Calculated properties

Compound & Symmetry & Case & Method & Remark & E$_{surf}$ [J/m2] \\
\hline
cubic As4 Si27 & No. 217 & (111) facet & r²SCAN & may be polar & 1.5 \\
monoclinic Cu3 Ga3 Se2 Te4 & No. 5 & (501) facet & r2SCAN+rVV10 & - & 0.5 \\
rhombohedral Cs1 Ge3 Ni3 Si1 & No. 166 & (0001) facet, without spin polarization & r2SCAN+rVV10 & - & 0.1 \\
monoclinic Au15 Cu2 In2 Nb1 & No. 6 & (100) facet & r²SCAN & - & 0.9 \\
hexagonal Cr1 Si1 Tb1 & No. 189 & (11-21) facet & r²SCAN & - & 1.4 \\
rhombohedral Dy1 Rb1 Te2 & No. 166 & (0001) facet & r²SCAN & - & 0.4 \\
hexagonal As7 Ho2 Ni12 & No. 174 & (10-10) facet, without spin polarization & r²SCAN & - & 1.1 \\
tetragonal Hf2 In4 Sn1 & No. 127 & (210) facet & GGA-PBEsol & - & 1.1 \\
tetragonal Ba1 Ge1 Ru1 Sc2 & No. 129 & (001) facet & r²SCAN & - & 0.3 \\
hexagonal Au2 Cu1 Zr6 & No. 189 & (0001) facet & r²SCAN & - & 1.6 \\
trigonal K1 O12 Pb3 Sn1 V3 & No. 147 & (0001) facet & r²SCAN & - & 0.2 \\
SrCu6HgIn6O14 & R-3 & (12-32) surface & GGA-PBEsol & - & 0.6 \\